First-principles data

[r2SCAN on HSE06 geometries] α-Al2O3 (R-3c), Si on Al's site next to Zn on Al's site, charge +1, spin 1/2, about C1 symmetry: net spin on all the Al atoms = -0.01 electrons, net spin on all the O atoms = 0.87 electrons, net spin on all the Si atoms = 0.00 electrons, net spin on all the Zn atoms = 0.15 electrons
[HSE] w-aluminum nitride, lithium–magnesium complex (Li_Al–Mg_Al), -1 charge state, spin-1, near-Cs symmetry: net spin on all the Al atoms = 0.00 electrons, net spin on all the Li atoms = 0.07 electrons, net spin on all the Mg atoms = 0.00 electrons, net spin on all the N atoms = 1.92 electrons